Computed values

tetragonal perovskite O3PbTi, +2.4% biaxial strain in the (100) plane / PBE / computed lowest direct band-gap energy E_dir 2.752 eV
monoclinic HfO8Ti3 (space group C2/m), +3.6% shear strain between [001] and [010] / HSE06 / computed lowest direct band-gap energy E_dir 3.396 eV
rhombohedral In2O6PbZr (space group R32), at 4.5 GPa / HSE06@PBE / computed lowest direct band-gap energy E_dir 3.460 eV
Cd2SeTe (space group P-4m2) / PBE / computed lowest direct band-gap energy E_dir 0.371 eV
6H-SiC (space group P63mc), started as P63mc (form 2) / HSEsol / computed lowest direct band-gap energy E_dir 4.115 eV; vs measured: SiC (cubic, F-43m): smallest direct gap 6.0 eV (300 K)
RuAl2 (space group Fddd), +2% uniaxial strain along [100] / AM05 / computed lowest direct band-gap energy E_dir 1.196 eV
AlPS4 (space group P222) / HSE06@PBE / computed lowest direct band-gap energy E_dir 3.808 eV
α-Ga2O3 (space group R-3c), +1% biaxial strain in the (0001) plane / LDA / computed lowest direct band-gap energy E_dir 2.289 eV; vs measured: unstrained Ga2O3 (corundum, R-3c): smallest direct gap 5.32 eV
monoclinic HgS2Se2Zn3 (space group Cm), +1.5% uniaxial strain along [100] / LDA / computed lowest direct band-gap energy E_dir 0.240 eV
cubic FK (space group Fm-3m) / LDA / computed lowest direct band-gap energy E_dir 6.380 eV; vs measured: band gap 10.7 eV (rocksalt)
tetragonal O4SiSn (space group I-4) / PBE / computed lowest direct band-gap energy E_dir 3.770 eV
brookite (O2Ti) / LDA / computed lowest direct band-gap energy E_dir 2.208 eV; vs measured: band gap 3.2 eV (brookite, approximate)
kyanite (Al2SiO5) (space group P-1) / HSE06@PBE / computed lowest direct band-gap energy E_dir 7.718 eV; vs measured: band gap 9.4 eV (kyanite, 300 K, normal-incidence specular reflectance)
orthorhombic BaO6PbZr2 (space group Pmm2) / HSE06@PBE / computed lowest direct band-gap energy E_dir 4.942 eV
rhombohedral Al2O6SiSn (space group R3) / HSE06@PBE / computed lowest direct band-gap energy E_dir 3.436 eV
orthorhombic Br3Cs2I3Sn (space group Fmm2), +1.2% biaxial strain in the (100) plane / HSE06@PBE / computed lowest direct band-gap energy E_dir 1.332 eV; vs measured: unstrained Br3Cs2I3Sn (cubic, Fm-3m): band gap 1.43 eV